Simulation summary

Co₃CuAl₄ (space group Im-3m, no. 229) by r²SCAN (remark: the magnetic order is undecided) -> largest atomic moment 0.79 μB, magnetisation 0.25 T, size of the spin polarisation at Fermi level 16 %, lead of parallel spins over the best other order 0.0 meV per magnetic atom
Sc4MnNi (space group F-43m) by r²SCAN -> largest atomic moment 3.89 μB, magnetisation 0.00 T, size of the spin polarisation at Fermi level 0.00 %, lead of parallel spins over the best other order -53 meV per magnetic atom
Co₃In₂P₄ (space group P2₁/m, no. 11) by r2SCAN+rVV10 (remark: the magnetic order is undecided) -> largest atomic moment 0.59 μB, magnetisation 0.10 T, size of the spin polarisation at Fermi level 16 %, lead of parallel spins over the best other order 0.0 meV per magnetic atom
CrRuSbO₇ (space group P1, no. 1) by r2SCAN+U+rVV10 (remark: the magnetic order is undecided) -> largest atomic moment 2.43 μB, magnetisation 0.07 T, size of the spin polarisation at Fermi level 23 %